First-principles data

HSE06 run on Ca3HgF8 (Pm-3m) (remark: doubtful: it includes the strain energy of another functional's geometry) finished: CaF₂–HgF₂ mixing energy (Fm3̄m endmembers as reference) = 1.131 meV/atom